{"formula": "the reaction MoOF4(g) + 3 HCOOH(g) → Mo(s) + 3 CO2(g) + H2O(g) + 4 HF(g)", "xc": "RPBE//rev-vdW-DF2", "remark": "this method missed its lab check, putting depositions too far uphill", "reaction energy (electronic) [eV]": 0.91, "ΔG at 200 °C with each gas at 1 bar [eV]": -1.64, "ΔG at 300 °C with each gas at 1 bar [eV]": -2.15, "ΔG at 400 °C with each gas at 1 bar [eV]": -2.65}